At the r²SCAN level, Tl2SeI4 [I4/mmm] shows an electron effective mass m* of 0.46 m_0.